Simulation summary

Compound  Theory  Remark  Reaction enthalpy at 298 K [kJ/mol]
homogeneous gas-phase silylation step Ir(CH2CHCH2)(CO)3 + SiH4 → Ir(SiH3)(CO)3 + CH3CHCH2  CCSD(T)//ωB97X-D3(BJ)  not checked against measurements  -14.1